First-principles data

LAK on r2SCAN geometries run on a-InGaZnO₄ (cooling rate 3 K/ps), In atom (bonded to 5 O; 3.74 Å from the defect) at interstitial H (charge -1; as H on metal; nearest metals In at 1.7 Å, Zn at 2.5 Å, Ga at 2.7 Å, Ga at 2.7 Å and Ga at 3.6 Å) (remark: such values missed their lab check, which had only other elements; a learned potential made the glass; usually not the lowest form at this charge; includes a lasting rearrangement of the glass) finished: quadrupole coupling C_Q of ¹¹⁵In = 296 MHz
ωB97X-D3(BJ) run on the product complex of the gas-phase ligand exchange TaI5 + AlCl3 → TaClI4 + AlCl2I, singlet finished: Al-I distance (bond that the reaction forms) = 2.44 Å, Al-I Mayer bond order (bond that the reaction forms) = 1.23
rev-vdW-DF2 run on adsorbed Ta(HI)NI₂ on ε-TaN(101̄1) (N termination) (remark: some starts fell apart, so it may be short-lived) finished: shortest bond from adsorbate Ta to surface N = 2.02 Å, shortest bond from adsorbate Ta to surface Ta = 2.92 Å, shortest bond from adsorbate I to surface Ta = 2.86 Å, shortest bond from adsorbate N to surface Ta = 2.10 Å, longest Ta-I bond length within the adsorbate = 2.95 Å, I-H bond length within the adsorbate = 1.67 Å
r2SCAN run on amorphous Ga2O3, 108 O atoms, defect-free, quenched sample 2 (remark: not checked against measurements; a learned potential made the glass) finished: mean initial-state O 1s binding-energy shift (of the 3 bonded to 2 Ga, relative to the mean of all) = -0.77 eV, mean initial-state O 1s binding-energy shift (of the 93 bonded to 3 Ga, relative to the mean of all) = 0.02 eV, mean initial-state O 1s binding-energy shift (of the 12 bonded to 4 Ga, relative to the mean of all) = 0.05 eV
HSE06 (partly with r2SCAN force constants) + Boltzmann transport (3- and 4-phonon and isotope scattering) run on zincblende GaAs (remark: only informally compared with measurements) finished: lattice thermal conductivity at 300 K (free paths limited by boundaries to 20 nm) = 7.41 W/(m K), lattice thermal conductivity at 300 K (free paths limited by boundaries to 100 nm) = 17.3 W/(m K), lattice thermal conductivity at 300 K (free paths limited by boundaries to 1000 nm) = 33.4 W/(m K)
HSE06 run on CaCd2 [P63/mmc], r2SCAN structure finished: mean Fermi velocity = 7.85 ×10⁵ m/s
r2SCAN+rVV10 run on lone In atom on a substrate-free h-BN monolayer having a single vacancy at an N site, landing site for approach from below (remark: this method missed its lab check) finished: height above the sheet's mid-plane = -2.54 Å
rev-vdW-DF2 run on otherwise H-covered Si(001)-2×1, band of the antisymmetric deformation of SiH3 bonded to Ge (4 modes per cell) at the reacting site after the step Si2H6(g) → SiH3* + SiH3* (at neighbouring atoms of two dimers in one row (bare Ge and bare Ge)), 2.4 nm² cell (remark: the product may have lower forms) finished: harmonic wavenumber (intensity-weighted mean) = 902 cm-1
RPBE on rescaled r2SCAN geometries run on NiSi [Pnma], free-standing 1.17 nm thick (010) film, 7 atomic layers, 300 K, current along [001] (remark: not checked against measurements) finished: ballistic conductance per width = 6.80 G₀/nm, ballistic conductance per cross-sectional area = 0.444 ×10¹⁵ S/m², ratio to the bulk's ballistic conductance per area = 0.907, ratio to the bulk's conductivity (at the same constant relaxation time) = 0.606
transition-state theory on rev-vdW-DF2//r2SCAN+rVV10 run on amorphous Al2O3 with 7.2 OH per nm², reaction O-H* + WF6 → O-WF5* + HF at a full inhibitor layer of bis(dimethylamino)dimethylsilane (bound by SiMe2(NMe2)2 + H* → SiC4H12N* + C2H7N; 1.8 per nm²), less one molecule per cell,, 1.11 nm² cell, gas at 10 Pa (remark: not checked against measurements; one patch of a glass that a learned potential made; other bonds change too; the slab has a lower form; with estimated vibrations) finished: log10 of the net rate per site in s⁻¹, ignoring competing reactions (250 °C) = 0.3, log10 of the net rate per site in s⁻¹, ignoring competing reactions (400 °C) = 0.1, log10 of the net rate per site in s⁻¹, ignoring competing reactions (550 °C) = 0.0
B2GP-PLYP-D3(BJ)//ωB97X-D3(BJ) run on gas-phase dissociative electron attachment e⁻ + SnMe(NMe2)3 → SnMe(NMe2)2 + NMe2⁻ (remark: not checked against measurements) finished: thermochemical threshold energy at 0 K = 2.08 eV
r2SCAN+rVV10 run on unsupported 8-cation-layer (011) slab cleaved from ferroelectric o-Hf₀.₅Zr₀.₅O₂ (Pca21), polar axis c, Hf and Zr in alternate planes, with 1 × (O replaced by N on the positive face and O replaced by F on the negative face) per 37 Å² cell (remark: not checked against measurements) finished: mean bond length in cation layer 1 (counted from the polarization's positive face) = 2.082 Å, mean bond length in cation layer 2 (counted from the polarization's positive face) = 2.158 Å, mean bond length in cation layer 3 (counted from the polarization's positive face) = 2.147 Å, mean bond length in cation layer 4 (counted from the polarization's positive face) = 2.138 Å, mean bond length in cation layer 5 (counted from the polarization's positive face) = 2.138 Å, mean bond length in cation layer 6 (counted from the polarization's positive face) = 2.137 Å
r2SCAN+rVV10 run on dried amorphous SiO2, with strained, exposed Si and 1.4 free OH per nm², band of the antisymmetric Hf-Cl stretch of Cl bonded to Hf (2 modes per cell) at the reacting site after the step O-H* + HfCl4 → O-HfCl3* + HCl, 1.5 nm² cell (remark: one small patch, and a learned potential made the glass; the product may have lower forms) finished: mean length of the stretching bonds = 2.313 Å, Cartesian force constant between the bond's two atoms (along the bond) = 16.0 eV/Å²
r2SCAN run on tetragonal rutile SnO₂, As(O) (remark: a lower state may be missing) finished: unpaired electrons (charge +1) = 0.0, unpaired electrons (charge 0) = 1, local moment on the As atom (charge 0, in its PAW sphere) = 0.38 μB
HSE06-D3//r2SCAN+rVV10 run on hydroxylated monoclinic HfO₂(1̄11) with 2.3 terminal OH, 2.3 bridging OH and 2.3 H₂O per nm², with CO₂ adsorbed, coverage 0.76 × 10¹⁴ cm⁻², molecular state (remark: not checked against measurements) finished: adsorption energy (negative if bound) = -0.91 eV
PBE0-D3(BJ) on r2SCAN+rVV10 geometries run on H-free amorphous silicon oxycarbide with 9 at.% C (Si₄₂C₁₀O₆₄ model), reaction Si-O + H2 → Si-H + H-O of one molecule with one Si-O bond, representative scissile bond of 1.63 Å, attacked Si center 4-fold coordinated by O, departing O 2-fold by Si with a bond angle of 134° (remark: the same calculation in r2SCAN+rVV10 missed its lab check on reaction energies; the glass is a bond-switching model) finished: reaction energy (from the free gas and the empty glass, negative if favourable) = 1.55 eV